a mean-field microkinetic model on rev-vdW-DF2 (worse than guessing on published processes) predicts that thermal atomic layer deposition of iridium on the Ir(211) surface from CpIr(η4-C4H6) followed by HCOOH (doses: 10 Pa for 2 s then 100 Pa for 10 s, with 5 s purges) (remark: this model missed its lab check; every site acts as a step edge in the model; the precursor already loosens a ligand as it lands; the model has no sink for the precursor's carbon, so any that stays limits growth; self-limited growth, with solid C favoured; the cycles swing, perhaps falsely, and their mean is taken) has a net Ir deposition per ALD cycle at 400 °C of 0.34 atoms/nm².
a mean-field microkinetic model on r2SCAN+rVV10//rev-vdW-DF2 (worse than guessing on published processes) predicts that thermally activated ALD of IrSi using IrCl(CO)3/Si2H6 cycles on IrSi(011) terminated by silicon (cell edges b < a < c) (doses: 10 Pa for 2 s then 100 Pa for 10 s, with 5 s purges) (remark: this model missed its lab check; growth from the precursor alone may be false; the model has no sink for the precursor's carbon, so any that stays limits growth; some by-products' volatility is assumed; self-limited growth, off the film's composition, with solid SiO2 favoured) has a net Ir deposition per ALD cycle at 300 °C of 2.6 atoms/nm² and a net Si deposition per ALD cycle at 300 °C of 4.3 atoms/nm².